Calculated properties

Q: What does SevenNet-0 (machine-learned potential) give for trigonal BiGaN2 (P3m1)?
A: The formation energy is 0.23 eV per atom.

Q: What does SevenNet-0 (machine-learned potential) give for NbMo (Pm-3m)?
A: The formation energy is -0.22 eV per atom.

Task: estimate the DFT (PBE) result for orthorhombic Ba10InAl10Pb (Pmm2) (remark: doubtful: it includes the strain energy of another functional's geometry).
Answer: formation energy -0.32 eV per atom

Task: estimate the DFT (PBE) result for rhombohedral Hg2BiBr (R3m).
Answer: formation energy -0.14 eV per atom